Within r2SCAN meta-GGA, Cu at a Σ = 5 (001) twist boundary in fcc Ir (solute on the Ir site 1.2 Å away from the interface plane, boundary area of 0.74 nm² per solute atom) (remark: this method missed its lab check) is found to have an E$_{seg}$ relative to a substitutional site in bulk Ir (negative if bound) of -0.27 eV.